Computed values

compound, system, theory, remark, ΔΔE_ads vs. clean surface (positive = weaker binding) [eV]
C2H5 adsorbate on the Rh(111) slab with a pre-existing adlayer of 1.9 Cp rings/nm², slab cell with a surface area of 1.57 nm², rev-vdW-DF2, this method missed its lab check on clean surfaces; the clean surface's cell may differ in width, 0.03
N2O on O-precovered Ru(0001) (9.8 O/nm²), slab cell with a surface area of 1.02 nm², rev-vdW-DF2, this method missed its lab check on clean surfaces; an adsorbed state may be short-lived, 0.53
MoO2Br2 on B-precovered Mo(110) (23.2 B/nm²), slab cell with a surface area of 1.12 nm², RPBE//rev-vdW-DF2, the same calculation in rev-vdW-DF2 missed its lab check on clean surfaces; a ligand has nearly left the adsorbed molecule; it may split as it lands, 2.86
CH2CH2I adsorbate on the Ir(111) slab with a pre-existing adlayer of 1.9 Cp rings/nm², slab cell with a surface area of 1.61 nm², optB88-vdW//rev-vdW-DF2, the same calculation in rev-vdW-DF2 missed its lab check on clean surfaces; the layer has a lower arrangement that the search missed; the clean surface's cell may differ in width, 0.21